When YFeO$_3$ (yttrium iron oxide) (space group R$\bar{3}$c) (cell parameters taken from LaFeO$_3$) is calculated with DFT (LDA), the magnetic moment is 0.49 μB/atom.
We ran DFT-HSE06 on Cd$_2$Fe$_3$Si (cadmium iron silicide) (space group R$\bar{3}$m) and found that its magnetic moment is 1.40 μB/atom.